1. MnNi6Zn2 (Fmmm): DFT-r2SCAN Fermi-level DOS projected onto Mn 3d orbitals (per eV per Mn atom) 0.20, Fermi-level DOS projected onto Ni 3d orbitals (per eV per Ni atom) 0.99, Fermi-level DOS projected onto Zn 3d orbitals (per eV per Zn atom) 0.017
2. TaW$_8$Mo$_3$ (No. 12): DFT-r2SCAN W–W nearest-neighbor distance 2.72 angstrom, first-neighbor distance r(W–Mo) 2.73 angstrom, first-neighbor distance r(Ta–W) 2.76 angstrom
3. Pr5Ga3 (I4/mcm): DFT-r2SCAN ΔH$_f$ -0.51 eV/atom
4. ScZr4S8 (R-3m): DFT-r2SCAN Bader volume averaged over Sc sites 10.4 Å^3, Bader volume averaged over Zr sites 12.8 Å^3, Bader volume averaged over S sites 27.0 Å^3
5. ScCrMnC2 (C2/m): DFT-r2SCAN Sc 3d orbital occupancy per atom 1.8, scandium 3d band centre (filled states only, Fermi level at zero) -2.86 eV, Cr 3d orbital occupancy per atom 5.1, chromium 3d band centre (filled states only, Fermi level at zero) -2.61 eV, Mn 3d orbital occupancy per atom 5.7, manganese 3d band centre (filled states only, Fermi level at zero) -2.77 eV
6. K$_2$InSi$_4$O$_{10}$(OH) (No. 11): DFT-r2SCAN Bader volume averaged over K sites 20.0 Å^3, Bader volume averaged over In sites 11.5 Å^3, Bader volume averaged over H sites 1.8 Å^3, Bader volume averaged over Si sites 2.8 Å^3, Bader volume averaged over O sites 17.5 Å^3
7. Y8Ge3PTe4 (R-3m): r2SCAN+rVV10 ΔH$_f$ -1.54 eV/atom
8. Sc$_3$MgO (No. 8): DFT-r2SCAN interband imaginary permittivity ε″ at 3 eV 8.0, interband imaginary permittivity ε″ at 5 eV 6.0
9. Zr$_3$TaGa$_2$ (No. 42): DFT-r2SCAN Fermi-level density of states g(E$_F$) in the presence of SOC 0.71 per eV per atom
10. FrBaSbS4 (P21/m): r2SCAN+rVV10 ΔH$_f$ -1.25 eV/atom
11. ReOF$_3$ (No. 136): DFT-HSE06 calculated band gap E$_g$ 0.00 eV
12. DyBi$_2$O$_4$Br (No. 123): DFT-HSE06 (remark: 4f levels left out) calculated min. direct gap 2.84 eV, calculated band gap with SOC 2.12 eV, calculated minimum direct band gap with spin-orbit coupling 2.68 eV
13. Sc$_3$Hf$_2$N$_4$ (No. 12): DFT-r2SCAN interband imaginary permittivity ε″ at 0.5 eV 46, interband imaginary permittivity ε″ at 0.75 eV 27, interband imaginary permittivity ε″ at 1 eV 21, interband imaginary permittivity ε″ at 1.25 eV 16, interband imaginary permittivity ε″ at 1.5 eV 15, interband imaginary permittivity ε″ at 2 eV 15
14. Cs$_2$PoBr$_4$Cl$_2$ (No. 139): r2SCAN+rVV10 main component V$_{zz}$ of the EFG tensor at Br 32.1 ×10²¹ V/m², η of the EFG at Br 0.02, magnitude of the Br quadrupole coupling constant 239 MHz, highest zero-field quadrupole resonance frequency of the Br nuclei 120 MHz, main component V$_{zz}$ of the EFG tensor at Cl 14.2 ×10²¹ V/m², η of the EFG at Cl 0.00
15. SrPd$_3$Sn$_2$ (No. 191): DFT-r2SCAN ρλ along the worst axis 21.6 ×10⁻¹⁶ Ω m²
16. CsAcO$_2$ (No. 166): DFT-HSE06 calculated band gap E$_g$ 3.76 eV